ordered Mg0.75Cd0.25Se (space group P-43m); HSE06; ΔH_f -1.2 eV atom⁻¹
CuNi2O4 (space group C2/m); r2SCAN; ΔH_f -0.9 eV atom⁻¹
Lu6Se2S3 (space group C2/m); r2SCAN; ΔH_f -1.7 eV atom⁻¹
Y3BCl3 (space group I4132); r2SCAN; ΔH_f -1.8 eV atom⁻¹
Ba2HgO3 (space group R-3m); HSE06; ΔH_f -1.9 eV atom⁻¹
Ba3Sr4O7 (space group Immm); r2SCAN; ΔH_f -2.9 eV atom⁻¹
Y2O2(TeO3) (space group P2_1/c); r2SCAN; ΔH_f -2.9 eV atom⁻¹
BaSr8Ca18O27 (space group R-3m); r2SCAN; ΔH_f -3.1 eV atom⁻¹
Ag11CuV12F72 (space group C2/m); r2SCAN; ΔH_f -2.5 eV atom⁻¹
Ti3O5 (space group C2/m); r2SCAN+rVV10; ΔH_f -3.3 eV atom⁻¹ [expt.: formation enthalpy -2459.1 kJ/mol (monoclinic, 298 K)]
Zn7BeTi8N16 (space group P1); r2SCANh; ΔH_f -1.1 eV atom⁻¹
Fe2CoAl (space group Immm); r2SCAN; ΔH_f -0.2 eV atom⁻¹
NbPd6Zn (space group P4/mmm); r2SCAN; ΔH_f -0.5 eV atom⁻¹
Ca3Cu2Pb2P4 (space group R-3m); vdW-DF3-opt2; ΔH_f -0.7 eV atom⁻¹
Bi17Sc6AlO36 (space group P1); r2SCANh; ΔH_f -1.9 eV atom⁻¹
RhZr32Te31 (space group Cm); r2SCAN; ΔH_f -1.0 eV atom⁻¹